First-principles data

Cu2CoSnSe4 (space group I-42m) was studied in r2SCAN meta-GGA, where its D(E) averaged from about 0.2 eV below to about 0.2 eV above EF equals 0.161 states/eV per atom, its spin polarization ratio near the Fermi energy equals 2.01 % and its largest single-site spin moment (m_max) equals 2.204 μ_B. 1T-TiSe2 (space group P-3m1) (-3.6% biaxial strain in the (0001) plane, other dimensions held) was studied in PBE+D3(BJ), where its D(E) averaged from about 0.2 eV below to about 0.2 eV above EF equals 0.338 states/eV per atom, its Fermi velocity averaged over the Fermi surface equals 4.995 10⁵ m/s, its strain-induced change in total energy equals 26.36 meV per atom and its mean in-plane stress σ∥ (positive = tensile) equals -5.951 GPa. hcp Au (space group P63/mmc) was studied in DFT (PBE) (remark: doubtful), where its D(E) averaged from about 0.2 eV below to about 0.2 eV above EF equals 0.314 states/eV per atom. the Ni-Al compound NiAl5 (space group C2/m) (biaxially strained by +4.5% in the (001) plane, cell otherwise fixed) was studied in rSCAN, where its D(E) averaged from about 0.2 eV below to about 0.2 eV above EF equals 0.390 states/eV per atom. the scandium silver titanium nitride Sc2AgTiN4 (space group P-6m2) (-0.5% (0001) biaxial strain) was studied in SCAN, where its D(E) averaged from about 0.2 eV below to about 0.2 eV above EF equals 0.151 states/eV per atom. Within DFT-LDA, Mo3SiC4 (space group P-43m) is found to have a D(E) averaged from about 0.2 eV below to about 0.2 eV above EF of 0.684 states/eV per atom. Within TPSS, the Ti-Mo-Ru-Co compound TiMoRuCo (space group Pmmm) is found to have a D(E) averaged from about 0.2 eV below to about 0.2 eV above EF of 1.227 states/eV per atom and a Fermi velocity averaged over the Fermi surface of 3.720 10⁵ m/s. hexagonal MoP was studied in r2SCAN meta-GGA, where its D(E) averaged from about 0.2 eV below to about 0.2 eV above EF equals 0.372 states/eV per atom and its Fermi velocity averaged over the Fermi surface equals 6.416 10⁵ m/s. the Ga-Bi compound GaBi (space group F-43m) (at the lattice parameters of GaSb) was studied in DFT-LDA (remark: doubtful), where its D(E) averaged from about 0.2 eV below to about 0.2 eV above EF equals 0.065 states/eV per atom. the cadmium tin selenide CdSnSe2 (space group P-6m2) (3 GPa) was studied in r2SCAN meta-GGA, where its D(E) averaged from about 0.2 eV below to about 0.2 eV above EF equals 0.336 states/eV per atom. Within DFT-LDA, NbW (space group Pm-3m) is found to have a D(E) averaged from about 0.2 eV below to about 0.2 eV above EF of 0.597 states/eV per atom and a Fermi velocity averaged over the Fermi surface of 8.091 10⁵ m/s. Within DFT (PBEsol), IrCo2 (space group P-3m1) (+1.6% biaxial strain in the (0001) plane) is found to have a D(E) averaged from about 0.2 eV below to about 0.2 eV above EF of 1.004 states/eV per atom, a spin polarization ratio near the Fermi energy of -21.07 %, a largest single-site spin moment (m_max) of 1.667 μ_B, a strain-induced change in total energy of 10.43 meV per atom and a mean in-plane stress σ∥ (positive = tensile) of 8.560 GPa.